At the hybrid DFT (HSE06) level, LuCoScSbI2 [No. 160] shows a calculated least direct gap of 1.47 eV and a calculated band gap with spin-orbit coupling of 0.99 eV. At the hybrid DFT (HSE06) level, SrMg2I6 [P-31m] shows a calculated band gap of 4.26 eV.